{"compound": "surface decomposition of MoOI4* to MoI4* + O* on the Si termination of Mo5Si3(110)", "method": "harmonic transition-state theory on r2SCAN+rVV10//rev-vdW-DF2", "remark": "the same calculation in rev-vdW-DF2 missed its lab check on barriers; the barrier may be far too high, as the path may not begin at the reactant's lowest pose", "log10 of the forward rate coefficient in s⁻¹ at 200 °C": 6.2, "log10 of the forward rate coefficient in s⁻¹ at 300 °C": 7.4, "log10 of the forward rate coefficient in s⁻¹ at 400 °C": 8.2, "log10 of the site-normalized backward rate constant in s⁻¹ at unit coverages, 300 °C": 4.6, "log10 of the reaction probability per incident gas molecule at 300 °C": 0.0}
{"compound": "Ge4SeS3", "space_group": "P-1", "system": "interstitial Ru, an ordered alloy", "method": "r2SCAN+rVV10 with HSE06 band edges", "remark": "a lower state may be missing; less sure for a partly filled d or f shell; a charge may not be stable", "(−/2−) charge transition level above the VBM [eV]": 0.94, "(−/2−) charge transition level below the CBM [eV]": 0.68}